Calculated properties

When PtPdIrRu (P4mm, no. 99) is calculated with r²SCAN, the unscreened Drude plasma energy is 6.76 eV, the minimum unscreened plasma energy over polarizations is 5.30 eV, the quasi-static Q_LSPR (−ε_1/ε_2) at 633 nm is 1.1, the α_s (opaque sample) is 20 %, the luminous transmittance T_lum for a 10 nm thin film is 11 % and the spectral extent of optical hyperbolicity is 0.00 eV.

We ran r²SCAN on Ga3AuLa (I4mm, no. 107) and found that its unscreened Drude plasma energy is 4.25 eV, its minimum unscreened plasma energy over polarizations is 4.01 eV, its lowest plasmon energy is 13.33 eV, its quasi-static Q_LSPR (−ε_1/ε_2) at 633 nm is 0.19, its α_s (opaque sample) is 39 % and its luminous transmittance T_lum for a 10 nm thin film is 20 %.

When ScZr2 (Cmcm) is calculated with r²SCAN, the unscreened Drude plasma energy is 3.06 eV, the minimum unscreened plasma energy over polarizations is 2.60 eV, the lowest plasmon energy is 6.92 eV, the quasi-static Q_LSPR (−ε_1/ε_2) at 633 nm is 0.02, the α_s (opaque sample) is 40 % and the luminous transmittance T_lum for a 10 nm thin film is 18 %.

We ran r²SCAN on In2NiSr2 (C2/m, no. 12) and found that its unscreened Drude plasma energy is 3.19 eV, its minimum unscreened plasma energy over polarizations is 1.77 eV, its lowest plasmon energy is 10.54 eV, its quasi-static Q_LSPR (−ε_1/ε_2) at 633 nm is 0.49, its α_s (opaque sample) is 40 % and its luminous transmittance T_lum for a 10 nm thin film is 37 %.

When Pd3La2Ge5 (Ibam, no. 72) is calculated with r²SCAN, the unscreened Drude plasma energy is 3.25 eV, the minimum unscreened plasma energy over polarizations is 2.33 eV, the quasi-static Q_LSPR (−ε_1/ε_2) at 633 nm is 0.07, the α_s (opaque sample) is 42 %, the luminous transmittance T_lum for a 10 nm thin film is 27 % and the mean imaginary dielectric constant ε₂ due to interband transitions at wavelengths of 800 to 2500 nm is 37.

When Y2PS (P4/mmm, no. 123) is calculated with r²SCAN, the unscreened Drude plasma energy is 5.05 eV, the minimum unscreened plasma energy over polarizations is 4.99 eV, the lowest plasmon energy is 1.84 eV, the photon-energy span of the clear window above the plasmon is 0.00 eV, the α_s (opaque sample) is 50 % and the luminous transmittance T_lum for a 10 nm thin film is 74 %.

When Al5CuPdSr (Imm2, no. 44) is calculated with r²SCAN, the unscreened Drude plasma energy is 5.23 eV, the minimum unscreened plasma energy over polarizations is 4.77 eV, the lowest plasmon energy is 14.19 eV, the α_s (opaque sample) is 38 %, the luminous transmittance T_lum for a 10 nm thin film is 16 % and the spectral extent of optical hyperbolicity is 0.00 eV.

When CuRh2Ta (Fm-3m, no. 225) is calculated with r²SCAN, the unscreened Drude plasma energy is 3.58 eV, the lowest plasmon energy is 14.38 eV, the α_s (opaque sample) is 43 %, the luminous transmittance T_lum for a 10 nm thin film is 23 % and the mean imaginary dielectric constant ε₂ due to interband transitions at wavelengths of 800 to 2500 nm is 43.